DFT results

Q: What does DFT-PBEsol give for the (100) surface plane of orthorhombic ordered Mg0.5Cd0.5S (Pna21) (thickness t = 7.1 Å)?
A: The electron affinity is 3.91 eV.

Q: What does DFT-PBEsol give for a nanosheet of PtSSe (remark: doubtful)?
A: The electron affinity is 4.79 eV.

Task: estimate the PBEsol+U result for the (100) surface plane of tetragonal nickel tantalum oxide NiTaO4 (I41md) (thickness t = 9.8 Å).
Answer: electron affinity 6.98 eV

Q: What does DFT (LDA) give for the (010) surface of Ag2SnSSe2 (Cmc21) (3.6 Å film)?
A: The electron affinity is 4.44 eV.

Q: What does DFT (LDA) give for the (100) surface plane of tetragonal silver cadmium aluminum oxide AgCd2AlO4 (I-42m) (thickness t = 7.6 Å)?
A: The electron affinity is 6.52 eV.

Task: estimate the DFT-HSE06 result for the (010) surface plane of orthorhombic InAl2AsSb2 (Imm2) (thickness t = 12.9 Å).
Answer: electron affinity 4.03 eV

Q: What does DFT-HSE06 give for the (101) surface plane of scheelite-type hafnium germanate (thickness t = 8.8 Å)?
A: The electron affinity is 2.21 eV.

Q: What does DFT-r2SCAN give for the (100) surface of Cd4HgSeTe4 (Imm2) (4.5 Å film)?
A: The electron affinity is 3.48 eV.

Task: estimate the DFT-r2SCAN result for the (11-20) surface plane of rhombohedral ordered Cd0.2Hg0.6Zn0.2Te (R3m) (thickness t = 9.1 Å).
Answer: electron affinity 4.01 eV

Q: What does DFT (LDA) give for a sheet of Ga2TeS (P63mc) (1 layer) (remark: doubtful)?
A: The electron affinity is 4.03 eV.

Q: What does DFT-r2SCAN give for a sheet of BiSbTe3?
A: The electron affinity is 4.33 eV.

Q: What does HSE06+D3(BJ) give for a nanosheet of rhombohedral Po3Bi2 (R-3m) (2 layers thick)?
A: The electron affinity is 4.50 eV.

Q: What does HISS give for the (010) surface plane of monoclinic cesium barium tin sulfide Cs2BaSn2S4 (C2/m) (thickness t = 6.2 Å)?
A: The electron affinity is 2.18 eV.

Q: What does DFT-r2SCAN give for the (10-10) surface of Ba2Pd6SiAs (R-3m) (7.7 Å film)?
A: The electron affinity is 3.38 eV.

Task: estimate the DFT-r2SCAN result for the (11-20) surface plane of trigonal barium metatantalate (BaTa2O6) (P-31m) (thickness t = 10.7 Å).
Answer: electron affinity 2.89 eV

Task: estimate the DFT-PBEsol result for the (10-10) surface of Ba3Se2Po (P-3m1) (16.4 Å film).
Answer: electron affinity 2.67 eV

Task: estimate the DFT (LDA) result for the (101) surface plane of tetragonal Cs2SeF4Cl2 (I4/m) (thickness t = 17.4 Å).
Answer: electron affinity 3.25 eV

Q: What does DFT-r2SCAN give for the (110) surface plane of cubic potassium manganese hydride K2MnH6 (Fm-3m) (thickness t = 11.4 Å)?
A: The electron affinity is 2.81 eV.

Task: estimate the DFT-r2SCAN result for the (010) surface plane of monoclinic Ba2HgPSb (P21/m) (thickness t = 11.7 Å).
Answer: electron affinity 2.98 eV

Q: What does rev-vdW-DF2 give for the (100) surface plane of tetragonal ordered AlP0.8Sb0.2 (I-4) (thickness t = 13.3 Å)?
A: The electron affinity is 4.50 eV.

Q: What does r2SCAN+D3(BJ) give for a nanosheet of monoclinic RhTeBr (P21/m) (2 layers thick)?
A: The electron affinity is 5.57 eV.

Task: estimate the DFT-r2SCAN result for a (10-11) film of SiO2 (about 14 Å thick).
Answer: electron affinity 4.25 eV

Q: What does DFT-r2SCAN give for the (010) surface plane of orthorhombic ZnInNO (Pmc21) (thickness t = 17.4 Å)?
A: The electron affinity is 5.27 eV.

Measurements on GaN (wurtzite, P63mc) find an electron affinity of 4.1 eV (298 K).
Task: estimate the DFT-HSE06 result for the (110) surface plane of rock-salt gallium(III) nitride (Fm-3m) (thickness t = 7.5 Å).
Answer: electron affinity 4.81 eV

Task: estimate the N12 result for the (10-10) surface plane of trigonal calcium magnesium sulfide CaMg2S3 (P-3m1) (thickness t = 9.8 Å).
Answer: electron affinity 3.05 eV

Q: What does WC give for the (100) surface plane of orthorhombic indium aluminum arsenide InAl2As3 (Cmc21) (thickness t = 12.3 Å)?
A: The electron affinity is 3.83 eV.

Task: estimate the HSE06+D3(BJ) result for a nanosheet of trigonal aluminium selenide (Al2Se3) (P3m1) (1-layer) (remark: doubtful).
Answer: electron affinity 4.94 eV

Task: estimate the DFT-PBEsol result for the (010) surface of Si2GeN4 (P21/m) (7.4 Å film).
Answer: electron affinity 4.80 eV

Q: What does DFT-r2SCAN give for the (010) surface plane of monoclinic CuInSTe (Cc) (thickness t = 8.2 Å)?
A: The electron affinity is 3.98 eV.

Task: estimate the DFT-PBEsol result for the (11-20) surface plane of trigonal ordered In0.5Al0.5As0.5Sb0.5 (P3m1) (thickness t = 4.3 Å).
Answer: electron affinity 3.75 eV

Task: estimate the r2SCAN+D3(BJ)-ATM result for the (010) surface plane of orthorhombic potassium mercury aluminum sulfide KHg2AlS4 (I222) (thickness t = 11.2 Å).
Answer: electron affinity 4.28 eV

Q: What does DFT-PBEsol give for the (110) surface plane of orthorhombic indium gallium arsenide In2GaAs3 (C2221) (thickness t = 11.3 Å)?
A: The electron affinity is 3.91 eV.